Computed values

TiN(100) surface, no adsorbates or surface termination groups, reaction SiH(NMe2)3 → SiH(NMe2)2* + NMe2* (dissociative adsorption), surface cell area 1.16 nm² / r2SCAN+rVV10 (remark: this method missed its lab check on barriers; its electronic state is in doubt) / barrier height referenced to the adsorbed state 0.21 eV / relative energy of the transition state (zero = separated reactants) -1.18 eV / energy barrier of the reverse step 0.07 eV / effective energy barrier (largest climb from any state to any later state on the path) 0.21 eV